DFT results

product complex of the gas-phase protolysis Ni(acac)2 + HCl → Ni(acac)Cl + Hacac, triplet; Hacac: acetylacetone (enol), acac: acetylacetonate; ωB97X-D3(BJ); net charge of the first reactant fragment from Hirshfeld population analysis: 0.21 e; fragment spin population of reactant 1: 1.93
the product complex of the gas-phase ligand exchange WCl5 + Zn(C2H5)2 → W(C2H5)Cl4 + Zn(C2H5)Cl, doublet; ωB97X-V; net charge of the first reactant fragment from Hirshfeld population analysis: -0.20 e; fragment spin population of reactant 1: 0.98
the product complex of the gas-phase ligand exchange RhCl3 + AlI3 → RhCl2I + AlClI2, singlet; ωB97X-D3(BJ); net charge of the first reactant fragment from Hirshfeld population analysis: -0.18 e
the reactant complex of the gas-phase reaction Zr(N(CH3)2)4 + cyclo[NHSiH2NHSiH2] → Zr(NHSiH2NHSiH2N(CH3)2)(N(CH3)2)3, singlet; second reactant: a molecular model of a silazane ring of two Si; surface modeled: silicon nitride; ωB97X-D3(BJ); net charge of the first reactant fragment from Hirshfeld population analysis: 0.12 e